Computed values

the learned potential PET-OMat, at its own relaxed structure and not DFT's run on Ni₃Ta₅Ba (C2/m, monoclinic) finished: formation energy in a learned potential, at its own relaxed structures = -0.193 eV per atom
r2SCAN meta-GGA run on ScNiCuAl (F-43m) finished: formation energy = -0.5 eV/atom
r²SCAN+rVV10 run on IrBi₂O₅ (P2/c, monoclinic) finished: formation energy = -1.1 eV/atom
OFR2 run on L10 PtNi (P4/mmm, tetragonal) finished: formation energy = -0.1 eV/atom; vs measured: Pt0.5Ni0.5 (alloy, Fm-3m): formation enthalpy = -9.264 kJ/mol (298 K, solid solution, from solid Pt and Ni)
r²SCAN+rVV10 run on Cu₄RbCsF₁₂ (P2₁, monoclinic), (101̄)-oriented surface finished: surface energy = 0.5 J/m2
r²SCAN+U run on Al2WO6 (P-31m) finished: formation energy = -2.8 eV/atom
r²SCAN+U run on Ni2SiO5 (P-1) finished: largest atomic moment = 1.55 μB, magnetisation = 0.28 T, size of the spin polarisation at Fermi level = 100 %, lead of parallel spins over the best other order = 5 meV per magnetic atom
r2SCAN meta-GGA run on Cu5ScO4 (Immm) finished: formation energy = -1.2 eV/atom
r2SCAN meta-GGA run on AlSiO2N (Cc) finished: density = 3.33 g/cm³, energy above competing phases = 215 meV/atom, cohesive energy = 6.10 eV/atom
r²SCAN+rVV10 run on NiMo₅P₂ (P4̄, tetragonal) finished: density = 9.01 g/cm³, energy above competing phases = 26 meV/atom, cohesive energy = 5.64 eV/atom, states at Fermi level = 0.53 per eV per atom
r²SCAN+U run on MnSc2O4 (Fd-3m) finished: shear modulus = 68 GPa, Young's modulus = 179 GPa
r²SCAN+rVV10 run on In2Sn2O5 (C2/m) finished: density = 5.97 g/cm³, energy above competing phases = 356 meV/atom, cohesive energy = 4.30 eV/atom
r²SCAN+rVV10 run on 2H-tungsten sulfide selenide finished: bulk modulus = 57 GPa
r²SCAN+U+rVV10 run on Rh₂CoF₁₂ (R3̄, rhombohedral) finished: density = 4.46 g/cm³, energy above competing phases = 14 meV/atom
derived from the RPA on formation and cohesion (on r²SCAN's orbitals) run on CaSc2O4 (Cmcm) finished: formation energy per O atom by the RPA = -6.46 eV
r2SCAN meta-GGA run on CaScAlSiO6 (P21/c) finished: bulk modulus = 117 GPa